First-principles data

HSE06 on r2SCAN geometries run on amorphous In2O3 (a-In2O3), In atom (neighbours O at 2.16, 2.18, 2.19, 2.25, 2.29 and 2.46 Å; H at 2.11 Å; nearest metal In at 3.15 Å; 2.11 Å from the defect) at interstitial H (charge -1; as H on metal; nearest metals In at 2.1 Å, In at 2.2 Å, In at 2.4 Å, In at 2.5 Å and In at 3.2 Å) (remark: such values missed their lab check, which had only other elements; a learned potential made the glass; usually not the lowest form at this charge; includes a lasting rearrangement of the glass) finished: quadrupole coupling C_Q of ¹¹⁵In = 164 MHz, field-gradient asymmetry η = 0.61
r²SCAN run on amorphous InGaO_x (In/Ga = 2/1), In atom (bonded to 6 O; 2.85 Å from the defect) at interstitial H (charge +1; as a hydroxyl; nearest metals In at 2.5 Å, Ga at 2.6 Å, In at 2.6 Å, Ga at 2.8 Å and In at 2.8 Å) (remark: such values missed their lab check, which had only other elements; a learned potential made the glass; the sign means little, as η is near 1) finished: quadrupole coupling C_Q of ¹¹⁵In = -230 MHz, field-gradient asymmetry η = 0.99
LAK on r2SCAN geometries run on amorphous InZnO_x (In/Zn = 5/1), In atom (bonded to 5 O; 3.50 Å from the defect) at an O vacancy (charge 0; the missing O was bonded to 2 In and 1 Zn; nearest metals In at 1.2 Å, In at 2.1 Å, Zn at 2.2 Å, Zn at 3.1 Å and In at 3.4 Å) (remark: such values missed their lab check, which had only other elements; a learned potential made the glass) finished: quadrupole coupling C_Q of ¹¹⁵In = -228 MHz
HSE06 on r2SCAN geometries run on amorphous InGaZnO4 (a-InGaZnO4), In atom (bonded to 5 O; to 6 O without the defect; 2.55 Å from the defect) at an O vacancy with one H 2.4 Å away (charge -1; as H on metal; the missing O was bonded to 3 In and 1 Ga; the metals nearest to the vacant site are Ga at 1.4 Å, In at 1.9 Å, In at 2.1 Å, In at 2.5 Å and Ga at 3.4 Å) (remark: such values missed their lab check, which had only other elements; a learned potential made the glass; it may ionize in a larger cell; metals trap two of the electrons, and in HSE06 such forms are almost never as stable as charge +1; the sign means little, as η is near 1) finished: quadrupole coupling C_Q of ¹¹⁵In = 167 MHz
HSE06 on r2SCAN geometries run on amorphous In-Zn oxide (In:Zn = 2:1), In atom (with a share of the trapped electrons; neighbours O at 2.13, 2.13 and 2.33 Å; H at 2.24 Å; nearest metal In at 2.73 Å; 1.71 Å from the defect) at an O vacancy holding one H (charge -1; as H on metal; the missing O was bonded to 3 In; nearest metals In at 1.7 Å, In at 2.3 Å, In at 2.5 Å, In at 3.0 Å and In at 3.0 Å) (remark: such values missed their lab check, which had only other elements; a learned potential made the glass; the structure isn't a minimum in HSE06; it may ionize in a larger cell; metals trap two of the electrons, and in HSE06 such forms are almost never as stable as charge +1) finished: quadrupole coupling C_Q of ¹¹⁵In = -368 MHz, field-gradient asymmetry η = 0.50
LAK on r2SCAN geometries run on amorphous InGaO_x (In/Ga = 3/1), In atom (bonded to 6 O at 2.08 to 2.34 Å), no defects, quench #8 (remark: such values missed their lab check, which had only other elements; a learned potential made the glass) finished: quadrupole coupling C_Q of ¹¹⁵In = 159 MHz
r²SCAN run on amorphous In-Ga-Zn oxide (In:Ga:Zn = 2:3:1), In atom (bonded to 5 O; 3.24 Å from the defect) at an O vacancy holding one H (charge +1; as H on metal; the missing O was bonded to 1 In, 1 Ga and 1 Zn; nearest metals In at 1.7 Å, Zn at 2.1 Å, Ga at 2.4 Å, In at 3.2 Å and In at 3.4 Å) (remark: such values missed their lab check, which had only other elements; a learned potential made the glass; includes a lasting rearrangement of the glass) finished: quadrupole coupling C_Q of ¹¹⁵In = -131 MHz, field-gradient asymmetry η = 0.42
LAK on r2SCAN geometries run on amorphous In-Ga-Zn oxide (In:Ga:Zn = 3:1:1), In atom (bonded to 5 O and 1 H; to 6 O without the defect; 1.99 Å from the defect) at an O vacancy holding two H (charge 0; as two H on metals; the missing O was bonded to 4 In; nearest metals In at 2.1 Å, In at 2.2 Å, In at 2.4 Å, In at 2.6 Å and In at 3.8 Å) (remark: such values missed their lab check, which had only other elements; a learned potential made the glass; the structure isn't a minimum in HSE06) finished: quadrupole coupling C_Q of ¹¹⁵In = 137 MHz
HSE06 on r2SCAN geometries run on amorphous In-Ga-Zn-O (In:Ga:Zn = 3:2:1), In atom (bonded to 6 O and 1 H; to 6 O without the defect; 2.26 Å from the defect) at interstitial H (charge -1; as H on metal; nearest metals Ga at 1.6 Å, In at 2.3 Å, Zn at 2.7 Å, In at 2.8 Å and In at 3.3 Å) (remark: such values missed their lab check, which had only other elements; a learned potential made the glass; usually not the lowest form at this charge) finished: quadrupole coupling C_Q of ¹¹⁵In = -207 MHz
HSE06 on r2SCAN geometries run on amorphous In-Ga-Zn oxide (In:Ga:Zn = 10:1:1), In atom (bonded to 5 O; 3.77 Å from the defect) at an O vacancy holding one H (charge -1; as H on metal; the missing O was bonded to 3 In; nearest metals In at 1.8 Å, In at 2.2 Å, In at 2.2 Å, In at 2.9 Å and In at 3.6 Å) (remark: such values missed their lab check, which had only other elements; a learned potential made the glass; it may ionize in a larger cell; metals trap two of the electrons, and in HSE06 such forms are almost never as stable as charge +1) finished: quadrupole coupling C_Q of ¹¹⁵In = -146 MHz
r2SCAN with semicore states run on amorphous InZnO_x (In/Zn = 1/1), In atom (bonded to 6 O at 2.09 to 2.27 Å), no defects, quench #7 (remark: such values missed their lab check, which had only other elements; a learned potential made the glass) finished: quadrupole coupling C_Q of ¹¹⁵In = 171 MHz
HSE06 on r2SCAN geometries run on amorphous InGaO_x (In/Ga = 1/2), In atom (bonded to 5 O; 3.93 Å from the defect) at interstitial H (charge -1; as H on metal; nearest metals Ga at 1.6 Å, In at 1.9 Å, Ga at 2.9 Å, Ga at 3.3 Å and In at 3.6 Å) (remark: such values missed their lab check, which had only other elements; a learned potential made the glass; usually not the lowest form at this charge) finished: quadrupole coupling C_Q of ¹¹⁵In = -239 MHz
r²SCAN run on amorphous In-Ga-Zn-O (In:Ga:Zn = 5:1:6), In atom (neighbours O at 2.08, 2.08, 2.11, 2.12 and 2.25 Å; nearest metal Zn at 3.07 Å; 2.55 Å from the defect) at interstitial H (charge +1; as a hydroxyl; nearest metals In at 2.5 Å, In at 2.6 Å, In at 2.7 Å, Ga at 2.7 Å and Zn at 3.0 Å) (remark: such values missed their lab check, which had only other elements; a learned potential made the glass) finished: quadrupole coupling C_Q of ¹¹⁵In = 169 MHz, field-gradient asymmetry η = 0.82
r²SCAN run on amorphous InGaO_x (In/Ga = 1/1), In atom (bonded to 6 O; 3.97 Å from the defect) at an O vacancy with one H 3.7 Å away (charge -1; as H on metal; the missing O was bonded to 1 In and 2 Ga; the metals nearest to the vacant site are In at 1.5 Å, In at 2.0 Å, In at 2.4 Å, In at 3.3 Å and Ga at 3.3 Å) (remark: such values missed their lab check, which had only other elements; a learned potential made the glass; it may ionize in a larger cell; metals trap two of the electrons, and in HSE06 such forms are almost never as stable as charge +1) finished: quadrupole coupling C_Q of ¹¹⁵In = 211 MHz, field-gradient asymmetry η = 0.64
r2SCAN with semicore states run on amorphous In-Ga-Zn-O (In:Ga:Zn = 4:1:1), In atom (bonded to 7 O at 2.07 to 2.55 Å), no defects, quench #7 (remark: such values missed their lab check, which had only other elements; a learned potential made the glass) finished: quadrupole coupling C_Q of ¹¹⁵In = -235 MHz
LAK on r2SCAN geometries run on amorphous InZnO_x (In/Zn = 1/3), In atom (bonded to 5 O; 3.65 Å from the defect) at interstitial H (charge -1; as H on metal; nearest metals In at 1.8 Å, Zn at 2.5 Å, Zn at 2.6 Å, Zn at 2.7 Å and Zn at 3.2 Å) (remark: such values missed their lab check, which had only other elements; a learned potential made the glass; usually not the lowest form at this charge) finished: quadrupole coupling C_Q of ¹¹⁵In = -131 MHz